- CdPb3Sn2S6 (cadmium lead tin sulfide) (space group Pm): DFT (PBEsol) average bond length from Pb to its 6 closest atoms 2.928 Å, average bond length from Cd to its 6 closest atoms 2.794 Å
- ZnSiO3 (space group R3c): rigid-ion Morse (force field) bulk modulus B 190 GPa [experiment: ZnSiO3 (ilmenite): bulk modulus 216 GPa (K' assumed 4, static compression XRD)]
- intermetallic ZrMoZn4 (space group F-43m): PBEsol+DMFT long-time d-shell moment in the paramagnet (maximum over sites) 0.222 μB, largest unscreened (instantaneous) d-shell local moment 1.797 μB, quasiparticle mass renormalisation 1.127
- CsKScBiSe4 (space group P2/m): DFT (r2SCAN) V/N 30.2 Å³/atom